Computed values

mBEEF gives ordered SnS<sub>0.75</sub>Te<sub>0.25</sub> (Amm2) ((100) in-plane biaxial strain of +1.6%, no out-of-plane cell relaxation) a calculated electronic band gap of 0.22 eV.
GW (G0W0@HSE06) gives HfSn<sub>2</sub>PtS<sub>8</sub> (P3m1) a calculated electronic band gap of 1.71 eV.
DFT-LDA predicts that Se (C2/c) has a calculated electronic band gap of 0.75 eV. In experiments on Se (hexagonal, P3121), the band gap is 1.74 eV (300 K).
rSCAN gives Hf<sub>2</sub>Zr<sub>3</sub>N<sub>4</sub> (P-3m1) (external pressure of 6 GPa) a calculated electronic band gap of 0.00 eV.